Computed values

HSE12s predicts that CsInBr2 [C2/c] has a computed band gap of 2.91 eV.

SCAN+rVV10 predicts that Nb2HfSi2C5 [Cm] has a density of states within about 0.4 eV of the Fermi level of 0.309 states/eV per atom.

hybrid DFT (HSE06) predicts that Ir substituting for Se (site 2 of 2) in β-SeO2 [Pmc21] (1 in 8) (remark: doubtful: it includes the strain energy of another functional's geometry) has a substitution energy of 2.29 eV.

MS-PBEl predicts that Co-site Ir in C15 Co2Ta (1/16 substitution) has a density of states within about 0.4 eV of the Fermi level of 1.056 states/eV per atom, a spin polarisation near the Fermi level of 5.10 %, a net spin moment of the cell of 21.69 μB and a largest spin moment on one atom of 1.372 μB.

DFT (PBEsol) gives a sheet of AsP5 (remark: doubtful) an ionization potential of 4.91 eV.

PET-OMat-S (machine-learned potential) gives RhMo [P4/mmm] a volume of 14.7 Å³/atom.

hybrid DFT (HSE06) gives a (001) film of SrNi2In2 (about 10 Å thick (on the ordered crystal's own axes), with Sn for the outermost In) (remark: doubtful) a density of states within about 0.2 eV of the Fermi level of 0.501 states/eV per atom.

HISS gives the (110) surface of Sc5MnCu4 [P4/mmm] (9.0 Å film) a computed band gap of 0.00 eV.

hybrid DFT (HSE06) predicts that the (010) surface of Mn2Rh3Ge [Cmmm] (6.4 Å film) has a magnetic moment of 1.65 μB/atom.

DFT (r2SCAN) predicts that Ga5In2Sb7 [P1] has a lattice constant a of 6.254 Å, a lattice constant b of 7.659 Å and a lattice constant c of 9.875 Å.

DFT (PBEsol) predicts that the (110) ZnRh3Nb2 surface [P4/mmm] (6.1 Å slab) has a computed band gap of 0.00 eV.

DFT (r2SCAN) gives Bi-site Sn in BiCa2SbO6 [R3] (1/4 substitution) a net spin moment of the cell of 1 μB and a largest spin moment on one atom of 0.192 μB.

WC predicts that Pd2Pt3 [I4/mmm] has a density of states within about 0.2 eV of the Fermi level of 1.914 states/eV per atom.

HSE03 predicts that the (100) GaNiLa2Si2 surface [Imm2] (6.2 Å slab) has a work function of 3.65 eV.

hybrid DFT (HSE06) gives a neutral Mg-on-Zr antisite (site 2 of 2) in MgZr3 [Pmmn] (32-atom cell, Mg-rich) (remark: doubtful: it includes the strain energy of another functional's geometry) a formation energy of 0.48 eV.

MS-B86bl gives a neutral As-on-P antisite defect in AlInPAs [P-4m2] (32-atom simulation cell, with respect to the elemental phases) a formation energy of 0.12 eV.

HSEsol gives a neutral Si monovacancy (site 1 of 5) in Ti6Zr2Si7Ge [Cm] (32-site supercell) a density of states within about 0.4 eV of the Fermi level of 0.389 states/eV per atom.

DFT (PBEsol) predicts that MoZnO4 [P21/c] has a formation energy of -1.82 eV/atom. In the lab, MoZnO4 (P-1) shows a formation enthalpy of -1139.7 kJ/mol.

DFT (PBEsol) predicts that the (010) TlAg2AsS4 surface [I222] (6.8 Å slab) has a surface energy of 0.17 J/m2.

hybrid DFT (HSE06) predicts that Pd substituting for Ru in RuSn2 [I4/mcm] (1 in 8) (remark: doubtful: it includes the strain energy of another functional's geometry) has a substitution energy of -1.06 eV.

hybrid DFT (HSE06) gives a (100) film of Pt8Al (about 8 Å thick ({110} on the underlying cubic axes)) a work function of 5.22 eV.

DFT (r2SCAN) gives Pt-site Al in L12 Ni3Pt (1/8 substitution) a density of states within about 0.4 eV of the Fermi level of 1.004 states/eV per atom, a spin polarisation near the Fermi level of -66.64 %, a net spin moment of the cell of 20.26 μB and a largest spin moment on one atom of 0.839 μB.

hybrid DFT (HSE06) gives the (001) Al2AuCa surface [Cmcm] (7.0 Å slab) (remark: doubtful) a density of states within about 0.2 eV of the Fermi level of 0.459 states/eV per atom.

r2SCAN+D4+SOC predicts that the (10-10) Bi2AuSb surface [R-3m] (5.0 Å slab) (remark: doubtful: it includes the strain energy of another functional's geometry) has a surface energy of 0.36 J/m2.